formula & space group & case & theory & substitutional energy [eV] \\
\hline
Ag$_{4}$CdGe$_{2}$S$_{7}$ & #9 & Zn at the Ge position ($\mathrm{Zn_{Ge}}$) (site 2 of 2), sublattice concentration 1/4 & PET-OMat-S (machine-learned potential) & 0.54 \\
Hf2Ti2S5Se3 & Pm & Bi substituting for Se (site 1 of 3), 1 in 6 & PET-OMat-S+D3(BJ) (machine-learned potential) & 2.14 \\